| compound | theory | lattice constant a [Å] | expt. |
|---|---|---|---|
| CsCl-type TiFe | GGA-PBEsol | 2.913 | a = 2.975 Å (CsCl type) |